Calculated properties

formula & symmetry & case & theory & remark & result \\
\hline
Sc2S2Se & Immm & Y substituting for Sc, 1 in 18 & HSE & - & computed widest gap in the density of states around EF 2.182 eV; computed HOMO-LUMO energy gap ΔEHL 2.182 eV \\
Cr5Ge3C & No. 193 & - & HISS & - & mean density of states in a window of roughly ±0.4 eV centred on EF 0.192 states/eV per atom; spin polarization near the Fermi level 38.58 %; highest spin magnetic moment among all atomic sites 3.717 μ_B \\
Pd3RhSc4 & No. 123 & (1 1 0) slab, 11.3 Å thick film & GGA-PBEsol & - & surface energy γ 1.39 J/m² \\
CuAg2BaF8 & No. 82 & - & HSE & - & mean density of states in a window of roughly ±0.4 eV centred on EF 0.012 states/eV per atom; highest spin magnetic moment among all atomic sites 0.817 μ_B \\
GaPdCoTi & No. 119 & point defect Zn_{Ga}, site fraction 1/8 & BEEF-vdW & doubtful: it includes the strain energy of another functional's geometry & substitutional energy 0.34 eV \\
Cu3Pd & - & film with its surfaces parallel to the (100) planes, ≈7 Å thick, Cu → Cd substitution at the outermost Cu sites & LDA & - & mean density of states in a window of roughly ±0.2 eV centred on EF 0.421 states/eV per atom \\
Co2Y2Mg3 & No. 65 & (1 0 0) slab, 3.7 Å thick film & r²SCAN & doubtful: it includes the strain energy of another functional's geometry & surface energy γ 1.05 J/m² \\
Sn3TeSe8 & No. 166 & - & rVV10 & - & C33 31.53 GPa; C44 8.36 GPa; Poisson's ratio from the Hill-averaged bulk and shear moduli 0.292 \\
BiPbO2F & No. 11 & - & r²SCAN & - & a-axis lattice constant 6.553 Å; unit cell dimension b 3.854 Å; lattice parameter c 7.806 Å \\
VMoSi & - & (10-10) film, about 12 Å thick (on the ordered crystal's own axes), with Zr for the outermost V & HSE & - & computed energy gap 0.00 eV \\
Ga6TeSe5 & No. 156 & - & MS2 & - & computed widest gap in the density of states around EF 0.989 eV; computed HOMO-LUMO energy gap ΔEHL 0.989 eV \\
InZnPt & No. 216 & (1 1 0) slab, 6.5 Å thick film & HSE12s+SOC & - & workfunction 4.22 eV \\